Calculated properties

Crystal; System; Theory; Remark; ¹⁷O C_Q [MHz]
InGaZnO₄ (amorphous, quench rate = 270 K/ps); O atom (bonded to 2 In, 1 Ga and 1 Zn at 1.93 to 2.22 Å), defect-free, quenched sample 4; HSE06 on r2SCAN geometries; "such values missed their lab check; a learned potential made the glass"; -2.57